Simulation summary

| compound | space group | theory | reflectance at 450 nm [%] | reflectance at 550 nm [%] | reflectance at 633 nm [%] | reflectance at 650 nm [%] |
|---|---|---|---|---|---|---|
| Y₂Ni₃Al₅ | #36 | r²SCAN | 54 | 52 | 52 | 52 |